Li6CaCl8 (space group Fm-3m) by SevenNet-0 (machine-learned potential) => mean atomic volume 19.2 Å^3/atom
H2CoO2 (space group P-3m1) by optB88-vdW => spin polarization near the Fermi level -99.92 %, max. atomic spin moment m_s 2.616 μB